Calculations on Ni3Ge2 in P-6m2 with PET-OMat-S (machine-learned potential) (remark: without LO-TO splitting) yield a highest zone-center phonon frequency of 328 cm⁻¹.
With DFT-PBE, we obtain for AuCuSnBi in P3m1 (remark: without LO-TO splitting) a highest zone-center phonon frequency of 185 cm⁻¹.
With DFT-PBE, we obtain for Ga₂Ge₂O₇ in C2/c (remark: without LO-TO splitting) a highest zone-center phonon frequency of 867 cm⁻¹.
With MACE-MPA-0 (machine-learned potential), we obtain for Mg₃H₂Cl₄ in I4/mmm (remark: without LO-TO splitting) a highest zone-center phonon frequency of 1636 cm⁻¹.
Calculations on GeSi₄C in P3m1 with PET-OMat-S (machine-learned potential) (remark: without LO-TO splitting) yield a highest zone-center phonon frequency of 723 cm⁻¹.
With DFT-PBEsol, we obtain for Cd₅S₂SeTe₂ in R3m (remark: without LO-TO splitting) a highest zone-center phonon frequency of 279 cm⁻¹.
With DFT-PBE, we obtain for Ni₃P₂Cl₂ in C2/m (remark: without LO-TO splitting) a highest zone-center phonon frequency of 373 cm⁻¹.
Calculations on RhCuF₈ in Imm2 with SevenNet-l3i5 (machine-learned potential) (remark: without LO-TO splitting) yield a highest zone-center phonon frequency of 608 cm⁻¹.
With SevenNet-l3i5 (machine-learned potential), we obtain for Si₃GeSn₂ in P3m1 (remark: without LO-TO splitting) a highest zone-center phonon frequency of 412 cm⁻¹.
With SevenNet-l3i5+D3(BJ) (machine-learned potential), we obtain for Sn5ZnO6 in Pm (remark: without LO-TO splitting) a highest zone-center phonon frequency of 478 cm⁻¹.
Calculations on HgSbS₃ in P1̄ with MACE-MPA-0+D3(BJ) (machine-learned potential) (remark: without LO-TO splitting) yield a highest zone-center phonon frequency of 377 cm⁻¹.
Calculations on NbWSi₄ in P2₁/m with PET-MAD-S 1.6 (machine-learned potential) (remark: without LO-TO splitting) yield a highest zone-center phonon frequency of 396 cm⁻¹.
With PET-OMat-S (machine-learned potential), we obtain for CoNiGeSi in Pmn21 (remark: without LO-TO splitting) a highest zone-center phonon frequency of 398 cm⁻¹.
Calculations on MgZn₅O₆ in C2 with MACE-MPA-0 (machine-learned potential) (remark: without LO-TO splitting) yield a highest zone-center phonon frequency of 518 cm⁻¹.
With SevenNet-0 (machine-learned potential), we obtain for Zr2SnSiO8 in I-4m2 (remark: without LO-TO splitting) a highest zone-center phonon frequency of 901 cm⁻¹.
Calculations on AgBiS in Pnma with PET-OMat-S (machine-learned potential) (remark: without LO-TO splitting) yield a highest zone-center phonon frequency of 295 cm⁻¹.